transition-state theory on r2SCAN+rVV10 run on a single Ru adatom on Ta(110) with Ge in a quarter of its top layer (remark: not checked against measurements; probably depends on the cell's size; the clean slab's structure differs between functionals; the added element's arrangement is assumed) finished: surface-diffusion hop rate per path, lowest-barrier direction, 25 °C = 1.5e-08 s⁻¹, surface-diffusion hop rate per path, lowest-barrier direction, 100 °C = 0.00018 s⁻¹, surface-diffusion hop rate per path, lowest-barrier direction, 250 °C = 8.6 s⁻¹, surface-diffusion hop rate per path, lowest-barrier direction, 400 °C = 3300 s⁻¹
transition-state theory on r2SCAN+rVV10 with PBEsol's prefactor run on Hf/Mo(100) (single adatom) (remark: this method missed its lab check on barriers; probably depends on the cell's size; the slab's magnetism may be an artefact) finished: surface-diffusion hop rate per path, lowest-barrier direction, 25 °C = 0.0036 s⁻¹, surface-diffusion hop rate per path, lowest-barrier direction, 100 °C = 3.4 s⁻¹, surface-diffusion hop rate per path, lowest-barrier direction, 250 °C = 8300 s⁻¹, surface-diffusion hop rate per path, lowest-barrier direction, 400 °C = 630000 s⁻¹